Simulation summary

Crystal & Symmetry & Case & Theory & Remark & Result \\
\hline
reduced-density amorphous InGaZnO$_{4}$ (ρ = 5.24 g cm⁻³) & - & In atom (with a share of the trapped electrons; neighbours O at 2.04, 2.13 and 2.22 Å; nearest metal In at 2.78 Å; 2.87 Å from the defect) at interstitial H (charge -1; as a hydroxyl; nearest metals Zn at 2.3 Å, Zn at 2.6 Å, In at 2.9 Å, In at 3.0 Å and In at 3.3 Å) & HSE06 on r2SCAN geometries & such values missed their lab check, which had only other elements; a learned potential made the glass; metals trap two of the electrons, and in HSE06 such forms are almost never as stable as charge +1 & ¹¹⁵In NQCC (C_Q) -401 MHz; quadrupolar asymmetry parameter η$_{Q}$ 0.82 \\
amorphous In$_{2}$O$_{3}$ (a-In$_{2}$O$_{3}$) & - & O atom (neighbours In at 2.04 Å (which has 5 O), In at 2.07 Å (5 O), In at 2.16 Å (5 O); 2.89 Å from the defect) at an O vacancy (charge 0; the missing O was bonded to 4 In; nearest metals In at 1.6 Å, In at 2.1 Å, In at 2.1 Å and In at 2.7 Å) & r2SCAN with half a core hole & such values missed their lab check; a learned potential made the glass; it may ionize in a larger cell & O K-edge onset energy relative to that of the same atom in the defect-free cell -0.28 eV; shift of the intensity-weighted mean energy of the O K-edge absorption vs. the same atom with the defect absent -0.04 eV \\
Pd monomer at an A step, the kind with square microfacets, on Pd(111) & - & - & RPBE & the slab's magnetism may be an artefact & energy at the lower step edge relative to the terrace -0.628 eV \\
polar orthorhombic (Pca21) HfO2 with Ca on 9.38% of the cation sites and compensating vacancies on 4.69% of the O sites & - & stress-free, one quasi-random Hf29Ca3O61 cell, single domain, axis 1 the long one and 3 along the polarization as counted from fluorite & DFT (PBEsol) & not checked against measurements; the polar phase is strongly distorted; a more distorted form of the stress-free polar phase is lower & piezoelectric coefficient e$_{33}$ -0.33 C/m2; piezoelectric coefficient e$_{31}$ 0.45 C/m2; piezoelectric coefficient e$_{32}$ -1.10 C/m2; piezoelectric coefficient e$_{15}$ 0.32 C/m2; piezoelectric coefficient e$_{24}$ 0.57 C/m2 \\
Al & Fm$\bar{3}$m, cubic & randomly distributed H interstitials, 5.8 for every 100 atomic sites of the perfect crystal & r2SCAN on PBEsol geometries & - & approximate relative contribution of aluminum to the PDOS at E$_{F}$ 99 %; approximate relative contribution of hydrogen to the PDOS at E$_{F}$ 1 % \\
the gas-phase reaction InH2(iPr) → InH + C3H8 & - & - & ωB97M(2)//ωB97M-V & not checked against measurements; a structure keeps a stray imaginary mode; a lower saddle may have been missed & one-step enthalpic barrier at 298 K 230.6 kJ mol⁻¹ \\
non-crystalline SiO$_{2}$ & - & one NO molecule, in the ring of 9 Si and 9 O forming one cell's limiting constriction, whose centre lies 2.7 Å from the nearest atom of the undistorted network, shortest contact 2.57 Å for N···O & r2SCAN+rVV10 & not checked against measurements; a learned potential made the glass; the search can miss sites where the gas takes an electron or reacts & bottleneck energy of the easiest permeation path through the glass, relative to the permeant in vacuum -0.10 eV; diffusion barrier (highest point on the lowest-barrier path through the glass, relative to the lowest-energy site) 0.20 eV; zero-point contribution to the permeation barrier 0.03 eV \\
amorphous HfO2 & - & reaction Hf-O + HF → Hf-F + H-O of one molecule with one Hf-O bond, at one 1.92 Å bond picked for a low transition state and for a low product, with the attacked Hf bonded to 7 O, and the leaving O to 2 Hf at an angle of 113° to the bond & r2SCAN on r2SCAN+rVV10 geometries & the same calculation in r2SCAN+rVV10 missed its lab check on reaction energies; a learned potential made the glass; other bonds change too; the search is unsure in glasses with a metal; the molecule falls apart with no barrier; the attacked bond doesn't fully break & product-state energy with the free molecule plus empty glass as the zero of energy (negative = more stable) -1.51 eV \\